Computed values

compound	theory	remark	result
gas-phase abstraction Mo(N(CH3)2)4 + OH → Mo(CH3NCH2)(N(CH3)2)3 + H2O	ωB97M-V//ωB97X-D3(BJ)	this method missed its lab check on activation energies; spin-contaminated; part of the path wasn't followed, so the barrier may be higher	enthalpy of the doublet transition state relative to the separated reactants at 298 K -136.6 kJ/mol
gas-phase reaction Li(NEtMe) → LiH + MeN=CHMe	CCSD(T)//PBE0-D3(BJ)	not checked against measurements; the saddle lies below the separated products	ΔH‡_298K for a single step 86.3 kJ/mol
the gas-phase reaction SiH3F → SiHF + H2	r²SCAN-D4//PBE0-D3(BJ)	the same calculation in ωB97M-V missed its lab check on main-group barriers	activation enthalpy ΔH‡ at 298 K, one step 256.7 kJ/mol
gas-phase abstraction Ti(N(CH3)2)4 + CH3 → Ti(CH3NCH2)(N(CH3)2)3 + CH4	ωB97M-V//ωB97X-D3(BJ)	this method missed its lab check on activation energies	enthalpy of the doublet transition state relative to the separated reactants at 298 K 32.5 kJ/mol